{"compound": "tetragonal P42/nmc HfO2 with Ga and Ta substituting 12.5% and 12.5% of the cations, respectively", "system": "cell and ions relaxed to zero stress, single Hf24Ga4Ta4O64 SQS cell", "method": "r2SCAN+rVV10", "remark": "the tetragonal cell is distorted, and is tetragonal only on average; the cell is held, and may deform if free", "effective polar phonon frequency [cm-1]": 145}
{"compound": "tetragonal polymorph of Hf0.5Zr0.5O2 (P42/nmc) with silicon replacing 18.8% of the host cations", "system": "cell and ions relaxed to zero stress, single Hf13Zr13Si6O64 SQS cell", "method": "r2SCAN+rVV10", "remark": "the tetragonal cell is distorted, and is tetragonal only on average; the cell is held, and may deform if free", "effective polar phonon frequency [cm-1]": 291}
{"compound": "tetragonal (P42/nmc) Hf0.5Zr0.5O2 with Y on 6.25% of the cation sites, Ga on 6.25% of the cation sites and compensating vacancies on 3.12% of the O sites", "system": "stress-free, one quasi-random Hf14Zr14Y2Ga2O62 cell", "method": "r2SCAN+rVV10", "remark": "the tetragonal cell is distorted, and is tetragonal only on average; the cell is held, and may deform if free", "effective polar phonon frequency [cm-1]": 228}
{"compound": "tetragonal (P42/nmc) Hf0.5Zr0.5O2 with Mg on 3.12% of the cation sites and compensating vacancies on 1.56% of the O sites", "system": "stress-free, one quasi-random Zr16Hf15MgO63 cell", "method": "r2SCAN+rVV10", "remark": "the cell is held, and may deform if free", "effective polar phonon frequency [cm-1]": 172}